GGA-PBE run on V-Cu-Ni compound VCuNi (Imm2) finished: volume = 11.9 A^3/atom